Computed values

a CuInP2S6-type monolayer of CuInP2Se6, at -1% biaxial strain, uniform polarization reversal at fixed lattice, at the transition state by r²SCAN+rVV10 (remark: not checked against measurements) → Cu-Se distance (Cu with 6 neighbors) 2.66 Å, In-Se distance (In with 6 neighbors) 2.77 Å